tantalum hemicarbide (space group P-3m1), O_i defect, ground-state configuration, O adjacent to 4 Ta | r²SCAN | vibrational energy ħω of O in the fixed host (lowest of three modes) 78 meV | vibrational energy ħω of O in the fixed host (middle of three modes) 78 meV | vibrational energy ħω of O in the fixed host (highest of three modes) 92 meV